Computed values

H abstraction from HCOOH* to give COOH* and H* on Ru(10-15) bearing 1.8 PhEt per nm² (1.69 nm² cell, PhEt: ethylbenzene) was studied in rev-vdW-DF2 (remark: this method missed its lab check on clean surfaces' barriers; the clean surface was searched harder than the layer; the saddle is mainly another motion than the bond's breaking; the clean surface's cell may differ in width; the clean surface's value is doubtful), where its energy of the transition state less that on the clean surface, both relative to the gas equals 0.01 eV. H interstitial in amorphous In-W-Zn-O (In:W:Zn = 3:1:2) (charge -1, hydroxyl O bonded to Zn at 2.00 and 2.13 Å and W at 2.27 Å, next O at 1.68 Å from H) was studied in r²SCAN (remark: a learned potential made the glass; this method's wavenumbers just missed their lab check), where its harmonic O-H stretch wavenumber equals 3215 cm-1, its O-H bond length equals 0.987 Å and its Bader charge of H equals 0.61 e. Within HISS, interstitial H in amorphous In-Zn oxide (In:Zn = 1:2) (156-atom sample no. 5, Fermi level at the conduction band minimum, against ½H2) (remark: a learned potential made the glass; not checked against measurements; includes a lasting rearrangement of the glass) is found to have a formation energy at the most stable site (charge -1, as a hydroxyl beside two trapped electrons) of -0.20 eV. Within HSE, substitutional osmium on the zinc site in wurtzite ZnO in No. 186 (charge +1, spin 3/2, about Cs symmetry, nucleus: O with 3 Zn at 1.95 to 2.07 Å and 1 Os at 1.96 Å, 1.96 Å from the atom with the most spin, mean of 2 alike) (remark: the ground state is unsure; the sign means little, as η is near 1) is found to have a quadrupole coupling eQVzz/h of ¹⁷O of -1.67 MHz and a field-gradient asymmetry η of 0.97.